Calculated properties

Within HSE03, Rb2V2Br5Cl in Amm2 (remark: not the ground state) is found to have a mean electron mass of 0.83 electron masses.
Within GLLB-SC, BeZn2SeTe2 in P3m1, no. 156 is found to have a mean electron mass of 0.14 electron masses.